Calculated properties

Na4Au2PBi (space group Amm2) by DFT (LDA) → atomic volume 22.5 Å³ per atom
trigonal SnGe$_{7}$Pb$_{4}$ (space group P3m1) by DFT-PBEsol → atomic volume 29.4 Å³ per atom